Simulation summary

crystal, functional, remark, "adatom adsorption energy E_ads (gas-phase atom as zero, negative if bound) [eV]"
individual Ru atom on the (111) surface of Cu, r2SCAN+rVV10, this method missed its lab check on metal adatoms, -3.453
a single W adatom on Ru(0001) under 1.5% of biaxial compression, RPBE, the same calculation in r2SCAN+rVV10 missed its lab check on metal adatoms, -6.191
individual Ru atom on the (100) surface of Mo, DFT-PBEsol, the same calculation in r2SCAN+rVV10 missed its lab check on metal adatoms; a lower site may have been missed, -7.585